Computed values

[HSE06 hybrid DFT] MnIr4 (I4/m), (001) surface, 3.8 Å film (remark: not the ground state): largest spin moment on one atom = 4.513 μB
[r2SCAN meta-GGA] rhombohedral Na2PbMnBr6 (R3, no. 146): largest spin moment on one atom = 4.611 μB
[HISS] tetragonal Sc2TiInO (P4/mmm, no. 123): largest spin moment on one atom = 1.158 μB
[HSE03] Ir2O2F3, (001) film, about 11 Å thick (on the ordered crystal's own axes), with Cl for the outermost F: largest spin moment on one atom = 0.903 μB
[r2SCAN+D3(BJ)-ATM] (101)-oriented tetragonal Cu2ZrF8 surface (I422, no. 97), 4.7-Å-thick slab: largest spin moment on one atom = 0.775 μB
[r2SCAN meta-GGA] orthorhombic KH2MnPO5 (Pmn21, no. 31) (remark: not the ground state): largest spin moment on one atom = 4.572 μB
[GGA-PBEsol] orthorhombic Rb2MnSe2 (Ibam, no. 72) (remark: not the ground state): largest spin moment on one atom = 4.232 μB
[TM] monoclinic RbVP2S7 (C2, no. 5): largest spin moment on one atom = 1.763 μB
[r2SCAN+rVV10] monoclinic NiC2O4 (P21/c, no. 14) (remark: not the ground state): largest spin moment on one atom = 1.710 μB
[HSE06 hybrid DFT] monoclinic ScRuPb2O6 (P21/c, no. 14) (remark: not the ground state): largest spin moment on one atom = 1.774 μB
[r2SCAN+rVV10] trigonal MnS2O6F2 (P-3, no. 147), neutral vacant fluorine site, 33-atom simulation cell (remark: doubtful: the result may have an error that comes from the set-up or the analysis): largest spin moment on one atom = 4.230 μB
[r2SCAN meta-GGA] PdFeCl4 (I-4): largest spin moment on one atom = 3.678 μB
[HSE06 hybrid DFT] (11-20)-oriented trigonal SrRuFeO6 surface (P312, no. 149), 5.0-Å-thick slab: largest spin moment on one atom = 3.081 μB
[TASK] Rb2LiCrI6 (P-3m1), (10-10) surface, 6.8 Å film: largest spin moment on one atom = 3.532 μB
[r2SCAN meta-GGA] Mn2Ag2AlS6, thin (010)-oriented layer, film thickness ~10 Å, plane indexed on the ordered lattice, Se replacing the outermost S atoms: largest spin moment on one atom = 3.285 μB
[HSE06 hybrid DFT] RbCo3O6 (C2/m), (010) surface, 4.2 Å film: largest spin moment on one atom = 2.085 μB